{"formula": "SnCuNb", "sg": "Pnma, No. 62", "xc": "optPBE-vdW", "remark": "doubtful: it includes the strain energy of another functional's geometry", "formation energy from the elements [eV/atom]": 0.02}
{"formula": "AuMgBa2", "sg": "R3m, No. 160", "xc": "r2SCAN+SOC", "remark": "doubtful: it includes the strain energy of another functional's geometry", "formation energy from the elements [eV/atom]": -0.42}
{"formula": "NbTaK2O6", "sg": "Fm-3m, No. 225", "xc": "DFT (LDA)", "formation energy from the elements [eV/atom]": -3.09}
{"formula": "SnCuPd4", "sg": "C2/m, No. 12", "xc": "PET-MAD-S 1.6 (machine-learned potential)", "formation energy from the elements [eV/atom]": -0.33}
{"formula": "Pb2Cd2SnSe5", "sg": "R-3m", "xc": "PET-OMAD-S (machine-learned potential)", "formation energy from the elements [eV/atom]": -0.49}
{"formula": "CoFe2Nb3Ti6", "sg": "Cmmm, No. 65", "xc": "DFT-PBEsol", "formation energy from the elements [eV/atom]": -0.19}
{"formula": "Rh5InAl4", "sg": "P4/mmm", "xc": "r2SCAN+D3(BJ)-ATM", "formation energy from the elements [eV/atom]": -1.05}
{"formula": "PtSe2Br2", "sg": "C2/m", "xc": "r2SCAN+D3(BJ)", "formation energy from the elements [eV/atom]": -0.49}
{"formula": "Y6AsBi3Sb2", "sg": "C2, No. 5", "xc": "TM", "remark": "doubtful: it includes the strain energy of another functional's geometry", "formation energy from the elements [eV/atom]": -1.14}
{"formula": "Ga3Pt3Sc", "sg": "R-3, No. 148", "xc": "DFT-HSE06", "remark": "doubtful: it includes the strain energy of another functional's geometry", "formation energy from the elements [eV/atom]": -0.98}
{"formula": "MnTiSb", "sg": "P4/nmm, No. 129", "xc": "OFR2", "remark": "doubtful: it includes the strain energy of another functional's geometry", "formation energy from the elements [eV/atom]": -0.34}
{"formula": "Cs8Ag3AuBi4", "sg": "C2/m", "xc": "DFT-r2SCAN", "formation energy from the elements [eV/atom]": -0.46}
{"formula": "Al5Cu2RuAgNi", "sg": "Cm, No. 8", "xc": "optB86b-vdW", "remark": "doubtful: it includes the strain energy of another functional's geometry", "formation energy from the elements [eV/atom]": -0.28}
{"formula": "Cu2CdSiTe4", "sg": "Aem2", "xc": "DFT-PBEsol", "formation energy from the elements [eV/atom]": -0.06}
{"formula": "Cs2RbCr3Se6", "sg": "Cm", "xc": "PET-OMat-S (machine-learned potential)", "formation energy from the elements [eV/atom]": -0.77}
{"formula": "TiZr2N2", "sg": "C2/m, No. 12", "xc": "DFT-PBEsol", "formation energy from the elements [eV/atom]": -1.63}
{"formula": "AuMgCa4", "sg": "F-43m, No. 216", "xc": "DFT-HSE06", "formation energy from the elements [eV/atom]": -0.33}
{"formula": "BaOsCoO6", "sg": "P312", "xc": "r2SCAN+rVV10", "remark": "doubtful: it includes the strain energy of another functional's geometry", "formation energy from the elements [eV/atom]": -1.73}
{"formula": "ZrNi2Ge2", "sg": "I4/mmm, No. 139", "xc": "PET-OMat-S (machine-learned potential)", "formation energy from the elements [eV/atom]": -0.56}
{"formula": "Al2Pd5", "sg": "C2/c, No. 15", "xc": "BEEF-vdW", "remark": "doubtful: it includes the strain energy of another functional's geometry", "formation energy from the elements [eV/atom]": -0.64}
{"formula": "GaIn2Te3", "sg": "I4/mmm, No. 139", "xc": "SCAN+rVV10", "remark": "doubtful: it includes the strain energy of another functional's geometry", "formation energy from the elements [eV/atom]": -0.25}
{"formula": "BaRbBr3", "sg": "Pmmn, No. 59", "xc": "r2SCAN+rVV10", "formation energy from the elements [eV/atom]": -2.47}
{"formula": "Ru9ZrHf2C3", "sg": "P-3m1, No. 164", "xc": "DFT-r2SCAN", "formation energy from the elements [eV/atom]": -0.42}
{"formula": "VZr3Te8", "sg": "R-3m, No. 166", "case": "2D slab, thickness 1 layer", "xc": "SevenNet-l3i5 (machine-learned potential)", "remark": "doubtful: it includes the strain energy of another functional's geometry", "formation energy from the elements [eV/atom]": -0.73}